With r2SCAN, we obtain for AuRb<sub>2</sub>Cs<sub>2</sub>I<sub>2</sub>Cl (space group P2/m, monoclinic) an average distance between Rb and its 6 nearest neighbours of 3.650 Å and an average distance between Cs and its 6 nearest neighbours of 3.651 Å.
Calculations on Cs2Rb2HFBr2 (space group P2/m) with r2SCAN yield an average distance between Rb and its 6 nearest neighbours of 3.292 Å and an average distance between Cs and its 6 nearest neighbours of 3.302 Å.